DFT results

r²SCAN+U run on tetragonal cadmium chromium protactinium oxide CdCr₂PaO₈ [I-4m2, No. 119] finished: average QTAIM charge of Cd = 1.46 e, average QTAIM charge of Cr = 2.06 e, average QTAIM charge of Pa = 3.05 e, average QTAIM charge of O = -1.08 e
r2SCAN run on orthorhombic CuAsSe [Pbcn, No. 60] finished: average QTAIM charge of Cu = 0.38 e, average QTAIM charge of As = 0.14 e, average QTAIM charge of Se = -0.52 e